DFT results

At the rev-vdW-DF2 level, Fe2CoNi2 (Cm) (remark: doubtful: the average over energy may be far from the value at the Fermi level itself, and can even change the other way) shows a DOS within ~0.4 eV of E_F of 1.100 states/eV per atom.

According to r2SCAN meta-GGA, VTaO4 (Pmma) has a DOS within ~0.4 eV of E_F of 0.159 states/eV per atom, a degree of spin polarisation around E_F of 94.03 % and a largest local spin magnetic moment μ_spin of 1.727 Bohr magnetons.

At the DFT (PBEsol) level, SnSi5 (Imm2) shows a formation enthalpy of 0.07 eV per atom.

According to SevenNet-l3i5 (machine-learned potential), ordered Mg0.125Cd0.125Zn0.75O (Cm) has a Voigt–Reuss–Hill shear modulus of 35.55 GPa, a modulus of elasticity (Hill average) of 97.18 GPa, a highest zone-center phonon frequency of the computed cell of 528.0 cm^-1, an excess enthalpy over a mechanical mixture of Pm MgZn3O4 and Pm CdZn3O4 of 3.377 meV atom⁻¹, a Hill-averaged Poisson ratio of 0.367 and an isotropic aggregate V_P of 5.654 km/s.

At the WC level, ordered Sc0.5In0.25Ga0.125Al0.125N (Cm) shows a formation enthalpy of -1.35 eV per atom.

At the DFT-LDA level, PdNiSi2 (P21/m) shows a DOS within ~0.2 eV of E_F of 0.326 states/eV per atom.

At the PBE+D3(BJ) level, a sheet of HfSeTe (P3m1) (4 layers) (remark: doubtful) shows a work function φ of 4.75 eV.

At the PET-MAD-S 1.6 (machine-learned potential) level, ordered Sb2Se0.5Te2.5 (C2/m) shows a Voigt–Reuss–Hill shear modulus of 14.51 GPa, a modulus of elasticity (Hill average) of 35.87 GPa, a Hill-averaged Poisson ratio of 0.236, an isotropic aggregate V_P of 2.642 km/s, an isotropic aggregate V_S of 1.552 km/s and a Debye temperature (elastic) of 159.4 K.

According to r2SCAN meta-GGA, a (010)-oriented SnGe2N4 surface (P21/m) (4.8 Å thick layer) has an EA of 5.77 eV.

At the PW91 level, cubic Heusler Mn3Ge (remark: doubtful) shows a calculated E_gap of 0.00 eV. Measurements on Mn3Ge (phase not stated) find a band gap of 0 eV (a metal, no gap).

According to DFT (PBEsol), Fe substituting for Co in Co2NiSi6 (P-3m1) (12.5% Fe) has a DOS within ~0.4 eV of E_F of 0.274 states/eV per atom.

At the MACE-MPA-0+D3(BJ) (machine-learned potential) level, the (10-10) surface of wurtzite InP (P63mc) (10.9 Å film) shows a surface energy per unit area of 0.72 J/m². In experiments on InP (F-43m), the surface energy is 0.86 J/m² (single crystal, (110) face, indentation bend fracture).

According to rev-vdW-DF2, α-MoO3 (Pnma) has a directional harmonic mean hole mass ⟨1/m_h*⟩⁻¹ of 1.665 mₑ.

According to DFT-LDA, a (11-20)-oriented PbSnSSe surface (R3m) (8.5 Å thick layer) has a calculated E_gap of 0.93 eV.

At the DFT (PBE) level, Zn substituting for Ga in GaAlSb2 (R3m) (1 in 7) shows a unit-cell edge length a of 4.385 angstrom, a cell length c of 21.64 angstrom, an average nearest-neighbor distance at the 4-coordinate dopant site of 2.659 angstrom and a lattice volume change on a per-atom basis of -0.368 %.

At the DFT (PBE) level, P substituting for Se (site 3 of 4) in HfZr2S2Se4 (P3m1) (1 in 16) (remark: doubtful: it includes the strain energy of another functional's geometry) shows an energy of substitution of 2.15 eV.

According to LDA (VWN), the (110) surface of half-Heusler YAuSn (F-43m) (11.7 Å film) (remark: doubtful: it includes the strain energy of another functional's geometry) has a surface energy per unit area of 1.51 J/m².

According to DFT (PBE), a (10-10)-oriented Hf3CN2 surface (P-3m1) (8.4 Å thick layer) has a work function φ of 3.84 eV.

At the PET-OMat-S+D3(BJ) (machine-learned potential) level, a (100)-oriented ordered Sn0.5Ge0.5O2 surface (Cmmm) (12.9 Å thick layer) shows a surface energy per unit area of 1.29 J/m².

At the DFT (PBEsol) level, Co2PdNi (Pmmm) shows a unit-cell edge length a of 2.545 angstrom, a unit cell dimension b of 3.583 angstrom, a cell length c of 5.073 angstrom, a theoretical density of 10.15 g/cc, an average nearest-neighbour interatomic distance of 2.415 angstrom and a shortest interatomic distance d_min of 2.319 angstrom.

According to PW91, Ge_i⁰ in ordered Sn0.25Si0.25Ge0.5 (R3m) (28-atom host supercell) has a DOS within ~0.4 eV of E_F of 0.150 states/eV per atom.

According to DFT (PBEsol), a neutral Li interstitial in zinc-blende AlP (F-43m) (32-atom cell, P-rich) has an energy of formation of 0.27 eV.

According to optB86b-vdW, CaBaS2 (R-3m) has a calculated lowest direct band-gap energy E_dir of 2.403 eV.

According to PBE+D3(BJ), As substituting for Se in WMoS3Se (P3m1) (1 in 4) has a unit-cell edge length a of 3.188 angstrom, a cell length c of 12.13 angstrom, an average nearest-neighbor distance at the 3-coordinate dopant site of 2.544 angstrom and a lattice volume change on a per-atom basis of -0.745 %.

According to PBE+D3(BJ), a neutral S-on-Se antisite (site 1 of 2) in Pt2SSe2Te (P3m1) (24-atom cell) has a DOS within ~0.4 eV of E_F of 0.300 states/eV per atom.

According to MACE-MPA-0 (machine-learned potential), a (001)-oriented B20 NiSi surface (4.5 Å thick layer) has a surface energy per unit area of 1.18 J/m².

At the DFT (PBE) level, a (010)-oriented ordered Sc0.5Ga0.5N surface (Pmc21) (11.8 Å thick layer) (remark: doubtful: it includes the strain energy of another functional's geometry) shows a surface energy per unit area of 1.62 J/m².

According to DFT (PBEsol), Al6As4SbP (C222) (remark: doubtful) has a relative permittivity ε_r (electronic contribution, averaged over directions) of 9.919 and a polarization-averaged long-wavelength refractive index of 3.149.

According to r2SCAN meta-GGA, a vanadium-on-Nb substitution in Ti2NbN3 (I4/mmm) (1/5 substitution) has an energy of substitution of -0.15 eV.

According to DFT (PBE), a (10-10)-oriented wurtzite AlSb surface (7.6 Å thick layer) has an average nearest-neighbour interatomic distance of 2.654 angstrom, a separation of the film's two opposite outermost atomic planes of 5.681 angstrom and a shortest interatomic distance d_min of 2.614 angstrom.

According to MACE-MPA-0+D3(BJ) (machine-learned potential), ordered Sc0.25Al0.5In0.25N (Pmmm) has an average volume per atom of 10.3 Å³/atom.

At the revPBE level, an atomically thin sheet of TaAsCl (R3m) (3-layer-thick film) shows a DOS within ~0.2 eV of E_F of 0.497 states/eV per atom.